Simulation summary

SCAN+rVV10 predicts that ordered In0.25Ga0.25Al0.5P (I-4) has a calculated band gap of 1.94 eV. DFT (LDA) gives VAl (R-3m) a calculated band gap of 0.00 eV.